First-principles data

| Formula | Symmetry | System | Theory | Remark | Result |
|---|---|---|---|---|---|
| fluorinated monoclinic HfO2(001), with 7.6 bridging F per nm² | - | F atom (bonded to Mo, and to Hf of the surface; one of 3 alike) of intact adsorbed MoF6, coverage 0.95 per nm² | r2SCAN ΔSCF on r2SCAN+rVV10 geometries | not checked against measurements; one of several forms of this termination; the surface is metastable, as it has a lower form; partly dissociated, with a bond stretched by over 18%; at best metastable, as a reacted form is lower | F 1s XPS chemical shift referenced to the F atom bonded to Mo in the free MoF6 molecule -2.08 eV; initial-state contribution to the F 1s core-level shift relative to F bonded to Mo in gas-phase MoF6 -0.99 eV; core-hole screening part of the F 1s CLS relative to F bonded to Mo in an isolated MoF6 molecule -1.09 eV |
| AlN(0001), with three F for every four top Al atoms | - | F atom (bonded to Al of the surface) of reacted CF2 (split into C (on Al and N) and 2 × F (on Al)), coverage 1.00 per nm² | PBEsol ΔSCF on r2SCAN+rVV10 geometries | not checked against measurements; the slab has an unscreened polarization field; other products may be lower | F 1s XPS chemical shift referenced to the F atom bonded to C in the free CF2 molecule -4.92 eV |
| clean Si(100)-p(2×2) with buckled dimers | - | F atom (bonded to Si of the surface; one of 3 alike) of reacted SF4 (split into FS (on Si) and 3 × F (on Si)), adsorption density 0.85 nm⁻² | r2SCAN ΔSCF on r2SCAN+rVV10 geometries | not checked against measurements; other products may be lower | E_B(F 1s) minus mean E_B of the 4 F bonded to S in gaseous SF4 -3.55 eV; F 1s CLS, initial-state component, relative to F bonded to S in SF4(g), 4-atom mean -1.51 eV; screening contribution to the F 1s CLS with respect to F bonded to S in SF4(g), averaged over 4 such reference atoms -2.04 eV |
| TiN(100) (clean surface) | - | F atom (bonded to C; one of 4 alike) of intact adsorbed hexafluorobutadiene, adsorption density 0.86 nm⁻² | RPBE ΔSCF on r2SCAN+rVV10 geometries | not checked against measurements; partly dissociated, with a bond stretched by over 18%; at best metastable, as a reacted form is lower | ΔE_B(F 1s) + Φ(adsorbate-free surface), relative to the average over 4 F bonded to C in gaseous C4F6 -4.64 eV |
| C-type Y2O3 | - | Al–F complex (Al(Y)–F(O)), charge -1, on the Y site with 6 O at 2.25 to 2.33 Å, atom: F with 3 Y at 2.26 to 2.38 Å and 2 O at 2.82 to 2.83 Å, part of the defect | r2SCAN ΔSCF | such values missed their lab check, which had only other elements | F 1s core-level binding energy shift relative to substitutional F on the O site in charge state +1 -1.16 eV; initial-state F 1s binding-energy shift with respect to the F_O defect with charge +1 -1.22 eV; core-hole screening contribution to the F 1s binding-energy shift with respect to substitutional F_O with charge +1 0.06 eV |
| monoclinic ZrO2 | - | F–Mg complex (F(O)–Mg(Zr)), charge -1, on the O site with 3 Zr at 2.05 to 2.16 Å, atom: F with 1 Mg at 2.17 Å, 2 Zr at 2.17 to 2.26 Å and 4 O at 2.57 to 2.78 Å, part of the defect | PBEsol ΔSCF on r2SCAN geometries | such values missed their lab check, which had only other elements | F 1s core-level binding energy shift relative to substitutional F on the O site in charge state +1 -0.88 eV |
| CaF2 | Fm-3m, cubic | La–Na complex (La(Ca)–Na(Ca)), charge 0, atom: F with 3 Ca at 2.40 Å and 1 La at 2.41 Å, 2.4 Å from the defect | HSE06 ΔSCF on r2SCAN geometries | such values missed their lab check, which had only other elements | F 1s core-level shift relative to the perfect crystal 0.53 eV |
| adsorbate-free Rh (111) facet | - | F atom (bonded to 3 Rh of the surface) of the adsorbed product of the step WF6 → WF5* + F*, adsorption density 1.01 nm⁻² | RPBE ΔSCF on r2SCAN+rVV10 geometries | not checked against measurements; the product may have lower forms | F 1s binding energy shift relative to F bonded to W in gas-phase WF6 (work function of the adsorbate-free surface added) -5.51 eV |
| clean Ge(100)-p(2×2) with buckled dimers | - | F atom (in F4W; bonded to W; F-W 1.84 Å; one of 2 alike) of the adsorbed product of the step WF5* → WF4* + F* (earlier: WF6 dissociates at its bond to F), adsorption density 0.78 nm⁻² | PBEsol ΔSCF on r2SCAN+rVV10 geometries | not checked against measurements; the product may have lower forms; less sure, as electrons probably drifted into a level that the hole pulls down | F 1s XPS chemical shift referenced to the F atom bonded to W in the free WF6 molecule -3.78 eV |
| GaAs(110) (clean surface) | - | F atom (bonded to C; 2.3 Å above the adsorbate-free surface's top heavy atom; one of 3 alike) of intact adsorbed hexafluoroacetylacetone (enol), adsorption density 0.74 nm⁻² | HSE06 ΔSCF on r2SCAN+rVV10 geometries | not checked against measurements | F 1s binding energy shift with respect to F bonded to C in Hhfac vapor, average of 3 like atoms -1.93 eV |
| Si0.5Ge0.5(100)-(2×1) with the dangling bond of every dimer atom saturated by one Cl | - | F atom (bonded to Si of the surface; one of 3 alike) of reacted ClF3 (split into Cl (on Si) and 3 × F (on Si)), adsorption density 0.82 nm⁻² | PBEsol ΔSCF on r2SCAN+rVV10 geometries | not checked against measurements; one random arrangement of the alloy; other products may be lower | E_B(F 1s) minus mean E_B of the 3 F bonded to Cl in gaseous ClF3 -1.43 eV |
| bare anatase TiO2(101) | - | F atom (bonded to Mo; F-Mo 1.84 Å; one of 2 alike) of intact adsorbed MoF6, coverage 0.86 per nm² | HSE06 ΔSCF on r2SCAN+rVV10 geometries | not checked against measurements; at best metastable, as a reacted form is lower | F 1s XPS chemical shift referenced to the F atom bonded to Mo in the free MoF6 molecule -2.77 eV |